Calculated properties

- monoclinic PdFePt5 [No. 8]: SCAN+rVV10 total magnetic moment per atom 0.71 μB per atom
- cubic Ti2CrCo [No. 225]: r2SCAN (remark: doubtful) total magnetic moment per atom 0.59 μB per atom
- Mn4AuC2As [P-6m2], (11-20) surface, 4.4 Å film: HSE06 total magnetic moment per atom 1.79 μB per atom
- Hf2Mn3Ge [P63/mmc], (10-10) surface, 4.3 Å film: PBEsol+SOC (remark: doubtful) total magnetic moment per atom 0.00 μB per atom
- monoclinic HfZrMoO6 [No. 8]: HSE06 total magnetic moment per atom 0.22 μB per atom
- tetragonal Fe3Al [No. 139], (100) face, 4.0 Å thin film: HSE06 (remark: doubtful: the run may have ended in a false, metastable or unconverged electronic or spin state) total magnetic moment per atom 2.15 μB per atom
- orthorhombic Sc2CoAs [No. 38], (010) face, 10.7 Å thin film: r²SCAN+rVV10 total magnetic moment per atom 0.14 μB per atom
- monoclinic NiPSe3 [No. 12], free-standing 2D crystal, 2-layer slab: GAM (remark: not the ground state) total magnetic moment per atom 0.35 μB per atom
- tetragonal HfZr3VN5 [No. 107]: r2SCAN (remark: not the ground state) total magnetic moment per atom 0.23 μB per atom
- tetragonal Fe2CoPtNi2 [No. 99], (110) face, 7.3 Å thin film: HSE06 total magnetic moment per atom 1.73 μB per atom
- tetragonal PrZnSbO [No. 129], (100) face, 6.1 Å thin film: PBEsol total magnetic moment per atom 0.53 μB per atom
- B2 ZrCo [No. 221]: r2SCAN (remark: not the ground state) total magnetic moment per atom 0.50 μB per atom
- HfAu2Zn, (110) thin film, approximately 9 Å thick, with Mn on the outermost Hf sites: r2SCAN total magnetic moment per atom 0.60 μB per atom
- tetragonal GdNi4As2 [No. 136], (001) face, 9.3 Å thin film: r2SCAN total magnetic moment per atom 1.07 μB per atom
- Rh2AgSn2, (100) thin film, approximately 11 Å thick, indexed in the ordered unit cell, with Co on the outermost Rh sites: r2SCAN total magnetic moment per atom 0.22 μB per atom
- AlB2-type CrB2 [No. 191]: r2SCAN total magnetic moment per atom 0.64 μB per atom